With PBEsol, we obtain for perovskite BaZrO₃ with 2 substitutional Y_Zr and 1 V_O in 8 formula units (lowest arrangement found, stress-free, space group Pmm2) (remark: not checked against measurements) a lowest zone-centre optical mode frequency (39-atom cell, LO–TO splitting neglected) of 38 cm⁻¹ and a highest zone-centre optical phonon frequency in the 39-atom cell without LO-TO splitting of 766 cm⁻¹.
With PBEsol, we obtain for the Sr₅Hf₄O₁₃ member of the Ruddlesden-Popper homologous series (stress-free, space group Cmc21) (remark: not checked against measurements) a lowest zone-centre optical mode frequency (44-atom cell, LO–TO splitting neglected) of 49 cm⁻¹ and a highest zone-centre optical phonon frequency in the 44-atom cell without LO-TO splitting of 805 cm⁻¹.